First-principles data

| Compound | Space group | Case | Method | Calculated band gap [eV] |
|---|---|---|---|---|
| Nb$_2$CaSrO$_6$ | P4/mmm, No. 123 | - | HSE06 hybrid DFT | 0.0 |
| InAlSb2 | Cm | +1% biaxial strain in the (100) plane, other dimensions held | r2SCAN meta-GGA | 0.0 |